{"compound": "amorphous Ga-Zn-O with Ga:Zn = 2:1", "system": "O atom (bonded to 3 Ga; 3.49 Å from the defect) at an O vacancy (charge +2; the missing O was bonded to 2 Ga and 1 Zn; nearest metals Zn at 2.6 Å, Ga at 2.9 Å, Ga at 3.0 Å, Ga at 3.1 Å and Ga at 3.2 Å)", "method": "r2SCAN meta-GGA", "remark": "not checked against measurements; a learned potential made the glass; without the cell's charged background, about 0.2 eV higher per unit of positive charge; with the core hole its sign may differ", "initial-state O 1s core-level binding energy shift relative to the O average in the defect-free film [eV]": 0.07, "O 1s BE shift (initial state only, same atom, defective minus pristine) [eV]": 0.06}
{"compound": "the transition state of the gas-phase protolysis Rh(CH2CHCH2)(CO)2 + HCl → RhCl(CO)2 + CH3CHCH2", "system": "singlet path", "method": "ωB97X-D3(BJ)", "Rh···C separation in the bond undergoing cleavage [Å]": 2.10, "bond order (Mayer) of the Rh–C bond undergoing cleavage": 1.60, "H···Cl separation in the bond undergoing cleavage [Å]": 1.68, "bond order (Mayer) of the H–Cl bond undergoing cleavage": 0.40, "Rh-Cl distance (forming bond) [Å]": 2.64, "Mayer bond order of the forming Rh-Cl bond": 0.41}
{"compound": "(101) surface of α-cristobalite SiO2 with 4.9 Q³ silanols/nm²", "system": "band of the O-H stretch of hydrogen-bonded OH bonded to Si (the lower in wavenumber of 2 such; one mode per cell) at the reacting site after the step O-SiH2I* + H2O → O-SiH2(OH)* + HI (earlier: SiH2I2 binds at O-H and loses I as HI), 1.6 nm² supercell", "method": "rev-vdW-DF2", "remark": "the product may have lower forms", "mean bond length ⟨r⟩ of the stretching bonds [Å]": 0.993}
{"compound": "bcc Mo(110) / bcc W(110) junction", "system": "the lowest in energy of 3 small samples, listed from the bottom up, strained by up to 0.3%, close-packed rows parallel, with about 50% of the atoms exchanged at random between the two interfacial planes", "method": "r2SCAN meta-GGA", "remark": "the mixing is imposed, and needn't be stable", "lower molybdenum net Bader charge per unit area [e/nm²]": 1.5, "net Bader charge of the upper W normalised to interface area [e/nm²]": -1.5}
{"compound": "zinc blende gallium phosphide", "system": "Sb_P center, electrically neutral, 1x10^20 defects/cc", "method": "PBEsol (partly with r²SCAN force constants) + T-matrix and Boltzmann transport", "remark": "the same calculation in r2SCAN missed its lab check", "lattice thermal conductivity κL at room temperature in the mass-only approximation for defect scattering [W m⁻¹ K⁻¹]": 43.3, "lattice thermal conductivity at room temperature with defect scattering from force-constant changes only [W m⁻¹ K⁻¹]": 74.7}
{"compound": "a-InGaZnO4", "system": "Ga atom (neighbours O at 1.83, 1.85, 1.90 and 1.90 Å; nearest metal Zn at 3.01 Å; 4.36 Å from the defect) at an O vacancy (charge +1; the missing O was bonded to 2 In, 1 Ga and 1 Zn; nearest metals In at 2.0 Å, Zn at 2.2 Å, Ga at 2.3 Å, In at 2.8 Å and Zn at 3.2 Å)", "method": "r2SCAN meta-GGA", "remark": "not checked against measurements; a learned potential made the glass; it may ionize in a larger cell; this method's Ga and In couplings were 30 to 70% too small in two measured radicals; the isotropic part lacks core polarization; this form is never the stable one in HSE06", "A_iso(⁶⁹Ga) [MHz]": 142, "⁶⁹Ga principal hyperfine coupling (smallest in magnitude) [MHz]": 138, "intermediate-magnitude principal value of the ⁶⁹Ga hyperfine tensor [MHz]": 138, "⁶⁹Ga hyperfine coupling Azz (largest-magnitude principal value) [MHz]": 150}
{"compound": "gas-phase reaction SiI2(CH3)2 → C2H6 + SiI2", "method": "optB88-vdW//PBE0-D3(BJ)", "remark": "not checked against measurements", "enthalpy of reaction at 298 K [kJ/mol]": 170.6}
{"compound": "H-transfer step NH3(ad) + hfac(ad) → NH2(ad) + hfacH(ad) on the (111) facet of Cu", "system": "Hhfac: hexafluoroacetylacetone (enol), hfac: hexafluoroacetylacetonate", "method": "optB88-vdW//rev-vdW-DF2", "remark": "the same calculation in rev-vdW-DF2 missed its lab check; a lower minimum lies just before the saddle", "activation barrier with respect to the separately adsorbed reactants [eV]": 0.83}
{"compound": "cubic diamond (carbon)", "system": "migration of the Si_C–v_C pair, path: the lowest for long-range travel, charge -2", "method": "DFT (PBEsol)", "remark": "the same calculation in r2SCAN missed its lab check", "lowest principal component of the activation elastic dipole tensor, transition state minus the orientation average of the ground state (positive if the crystal expands) [eV]": -25.8, "middle principal value of the elastic dipole difference between the transition state and the orientational average of the ground state, positive for expansion [eV]": 20.7, "highest principal value of the activation elastic dipole tensor (saddle point minus orientation-averaged ground state, positive for expansion) [eV]": 31.8}
{"compound": "La on Hf's site in a stack of monoclinic HfO2(010) between TiN(001) electrodes with 7.5 more O per nm²", "system": "7-fold O-coordinated site in m-HfO2, 3.0 Å from the electrode's outermost plane at interface 1, 9.4×10¹³ cm⁻²", "method": "HSE06 hybrid DFT", "remark": "one site in one model; includes another atom's leaving its site; includes a wider rearrangement of the stack; a hybrid's energy for a metal is a doubtful reference; not checked against measurements", "formation energy for an electron chemical potential equal to the electrode Fermi level, using double-hcp La and hcp Hf as elemental references [eV]": 1.49}
{"compound": "tetragonal (P42/nmc) Hf0.5Zr0.5O2:Gd,F with Gd at a cation-site fraction of 3.12% and F at an anion-site fraction of 1.56%", "system": "zero pressure, one Zr16Hf15GdO63F SQS", "method": "r²SCAN+rVV10", "effective number of nearest neighbors of Gd": 7.6, "mean bond length around Gd [Å]": 2.305, "effective number of nearest neighbors of Hf": 6.5, "mean bond length around Hf [Å]": 2.138, "effective number of nearest neighbors of Zr": 6.6, "mean bond length around Zr [Å]": 2.154}
{"compound": "C54 TiSi2(001) / CsCl-type RhAl(110) junction", "system": "layers listed bottom to top, 5:8 surface-cell match, strain up to 1%, close-packed rows of each crystal rotated 23° from those of the previous one, a < b < c setting", "method": "r2SCAN meta-GGA", "remark": "this method missed its lab check; an idealized interface; it has moments that may be an artifact", "adhesion energy of RhAl on TiSi2 [J m-2]": 2.76}
{"compound": "polar o-HfO2 with 6.25% of the cations replaced by Ni and 3.12% of the O sites left vacant as compensation", "system": "zero stress, single Hf30Ni2O62 SQS, lowest-energy unconstrained switching path found, 32 f.u. reversed", "method": "r²SCAN+rVV10", "remark": "an electronic state is unsure", "saddle-point volume per cation site [Å³]": 33.24, "theoretical bandgap (at the transition state) [eV]": 1.78}
{"compound": "MoCl5 adsorbed on Mo/N-terminated β-Mo2N(001)", "method": "detailed balance with unit sticking on optB88-vdW//rev-vdW-DF2", "remark": "the same calculation in rev-vdW-DF2 missed its lab check on binding energies", "log10 k_des(200 °C) in s⁻¹": -51.5, "log10 k_des(300 °C) in s⁻¹": -39.2, "log10 k_des(400 °C) in s⁻¹": -30.6}
{"compound": "amorphous In-Zn-O with In:Zn = 1:5", "system": "O atom (bonded to 4 Zn; 3.81 Å from the defect) at an O vacancy (charge +2; the missing O was bonded to 4 Zn; nearest metals Zn at 2.0 Å, Zn at 2.4 Å, Zn at 2.4 Å, Zn at 2.5 Å and Zn at 3.2 Å)", "method": "r2SCAN meta-GGA", "remark": "not checked against measurements; a learned potential made the glass; includes a lasting rearrangement of the glass; without the cell's charged background, about 0.2 eV higher per unit of positive charge; with the core hole its sign may differ", "initial-state O 1s core-level binding energy shift relative to the O average in the defect-free film [eV]": 0.08, "O 1s BE shift (initial state only, same atom, defective minus pristine) [eV]": -0.30}
{"compound": "unimolecular decomposition IrH2Cl2⁻ → H + IrHCl2⁻ in vacuum", "method": "ωB97M-V//ωB97X-D3(BJ)", "remark": "not checked against measurements", "reaction energy for dissociation at 0 K [eV]": 2.72}
{"compound": "molecular H2 interstitial defect in amorphous GaZnO (Ga/Zn = 1/5)", "system": "mean over sites beside voids", "method": "HSE06 (relaxed in HSE06) + transition-state theory with r²SCAN prefactors", "remark": "a learned potential made the glass; not checked against measurements", "log10 of the lowest-barrier hop rate per second, H2 → H on metal + hydroxyl, charge 0, 100 °C": 5.6, "log10 of the lowest-barrier hop rate per second, H2 → H on metal + hydroxyl, charge 0, 250 °C": 7.4, "log10 of the lowest-barrier hop rate per second, H2 → H on metal + hydroxyl, charge 0, 400 °C": 8.4}
{"compound": "ZrO2:Ta,N (P21/c monoclinic) with 12.5% cation-site Ta and 6.25% anion-site N", "system": "zero pressure, one Zr28Ta4O60N4 SQS", "method": "r2SCAN meta-GGA", "mean static k value at fixed strain": 21.5, "smallest principal static relative permittivity, strain-clamped": 17.3, "intermediate principal value of the clamped static dielectric tensor": 23.1, "ε_max^S (static, largest principal value)": 23.9}
{"compound": "PH3 on the clean wurtzite ZnO(10-10) surface", "system": "associative (non-dissociative) adsorption at 0.75 nm⁻²", "method": "r²SCAN+rVV10", "substrate deformation energy E_def,sub [eV]": 0.28, "adsorbate deformation energy [eV]": 0.09, "interaction energy of adsorbate and substrate frozen in their adsorbed geometries [eV]": -1.42, "dispersion component of the adsorption energy from the nonlocal correlation functional [eV]": -0.17, "adsorption ΔZPE [eV]": 0.09, "highest harmonic ν̃ of the adsorbate [cm^-1]": 2495}
{"compound": "isolated slab with 2 metal-atom layers built from bulk P21/c HfO2 in the (001) orientation", "system": "H2O coverage of 2 per 26 Å² on each side", "method": "one-shot HSE06 on r²SCAN+rVV10 orbitals and geometries", "remark": "not checked against measurements; sensitive to the arrangement of H", "ionization energy shift with respect to the bare film (referenced to the bulk band edge, average of both faces) [eV]": -1.13}
{"compound": "SiGe (F-43m) with B on 1.56% of the Ge sites (3.7×10²⁰ cm⁻³)", "system": "ordered alloy, periodic array of neutral dopants, at the undoped r2SCAN lattice, no spin-orbit coupling", "method": "LAK on r²SCAN geometries", "remark": "not checked against measurements", "energy difference between the valence band edge and the Fermi level (Ev − EF) [eV]": 0.184, "E_CBM − EF [eV]": 1.284}
{"compound": "the reaction Ru(acac)* + H* → Ru* + Hacac* on Ru(10-15)", "system": "Hacac: acetylacetone (enol), acac: acetylacetonate", "method": "optB88-vdW//rev-vdW-DF2", "remark": "the same calculation in rev-vdW-DF2 missed its lab check; the saddle is only one stage's, and another may be higher; DFT didn't follow the whole path", "activation barrier with respect to the separately adsorbed reactants [eV]": 1.73}
{"compound": "Ta_Mo–V_Se complex in free-standing monolayer 2H-MoSe2", "method": "r²SCAN+rVV10", "equilibrium charge state at midgap [e]": -1}
{"compound": "gaseous GaMeI2", "system": "name: diiodo(methyl)gallium", "method": "ωB97M-V//ωB97X-D3(BJ)", "remark": "not checked against measurements", "ionization energy (adiabatic) [eV]": 8.99, "EA_ad [eV]": 1.46}
{"compound": "O atom elimination from IrO3 upon gas-phase electron capture to leave the IrO2⁻ anion", "method": "CCSD(T)//ωB97X-D3(BJ)", "remark": "not checked against measurements; spin-contaminated", "minimum energy thermochemically required for the reaction at 0 K [eV]": 0.57}
{"compound": "surface reaction WOF4(ads) + Si(ads) → WOF3(ads) + SiF(ads) on W(110)", "method": "harmonic transition-state theory on RPBE//rev-vdW-DF2", "log10 k_fwd (s⁻¹ per site, unit coverages) at 200 °C": 7.4, "log10 k_fwd (s⁻¹ per site, unit coverages) at 300 °C": 8.4, "log10 k_fwd (s⁻¹ per site, unit coverages) at 400 °C": 9.1, "log10 kb (s⁻¹ per site, unit coverages) at 300 °C": -3.4}
{"compound": "the gas-phase dissociation Bi(NH2)2⁺ → Bi(NH2) + NH2⁺", "method": "ωB97M-V//ωB97X-D3(BJ)", "remark": "not checked against measurements", "reaction energy for dissociation at 0 K [eV]": 6.50}
{"compound": "the gas-phase dissociative ionization e⁻ + InHBr2 → InHBr + Br⁺ + 2 e⁻", "method": "PBE0-D3(BJ)//ωB97X-D3(BJ)", "remark": "not checked against measurements", "minimum energy thermochemically required for the reaction at 0 K [eV]": 15.12}
{"compound": "amorphous In-Ga-Zn oxide (In:Ga:Zn = 4:1:1)", "system": "O atom (bonded to 2 In and 1 Ga; 1.81 Å from the defect) at interstitial H (charge -1; as a hydroxyl; nearest metals Zn at 2.3 Å, Ga at 2.5 Å, In at 2.5 Å, Zn at 2.7 Å and Ga at 2.8 Å)", "method": "r2SCAN meta-GGA", "remark": "not checked against measurements; a learned potential made the glass; it may ionize in a larger cell; metals trap two of the electrons, and in HSE06 such forms are almost never as stable as charge +1; without the cell's charged background, about 0.2 eV higher per unit of positive charge; with the core hole its sign may differ", "initial-state O 1s core-level binding energy shift relative to the O average in the defect-free film [eV]": 0.25, "O 1s BE shift (initial state only, same atom, defective minus pristine) [eV]": 0.29}
{"compound": "In-Ga-Zn oxide (amorphous, 1:2:1 metal atomic ratio)", "system": "O atom (bonded to 1 In and 2 Ga; 2.43 Å from the defect) at interstitial H (charge -1; as H on metal; nearest metals Zn at 1.5 Å, Ga at 2.1 Å, In at 3.3 Å, Zn at 3.4 Å and Ga at 3.5 Å)", "method": "r2SCAN meta-GGA", "remark": "such values missed their lab check; a learned potential made the glass; usually not the lowest form at this charge; includes a lasting rearrangement of the glass", "¹⁷O NMR quadrupolar coupling parameter C_Q [MHz]": 5.68, "quadrupolar asymmetry parameter ηQ": 0.19}
{"compound": "gas-phase reaction CH3C(NH)NH2 → NH2CNH + CH3", "method": "CCSD(T)//PBE0-D3(BJ)", "remark": "not checked against measurements", "enthalpy of reaction at 298 K [kJ/mol]": 377.9}
{"compound": "chromium diphosphide (CrP2)", "space_group": "C2/m, No. 12", "system": "r²SCAN geometry, b < c < a setting", "method": "LAK", "ratio λ/⟨σ⟩ of mean free path to direction-averaged conductivity (constant λ) [×10⁻¹⁶ Ω m²]": 38.1}